VMnIrRh (space group Pmmm) / v2-sregTM (remark: doubtful) / magnetic moment: 0.42 μB/atom
CrPt2V (space group P4/mmm, No. 123) / rev-vdW-DF2 (remark: doubtful: the run may have ended in a false, metastable or unconverged electronic or spin state) / magnetic moment: 0.18 μB/atom
BaCoO2 (space group Cmme, No. 67), biaxial ε∥ = +1.5%, (010) plane / AM05 / magnetic moment: 0.00 μB/atom
Al3Fe2 (space group I4/mmm, No. 139) / DFT-r2SCAN (remark: doubtful) / magnetic moment: 0.02 μB/atom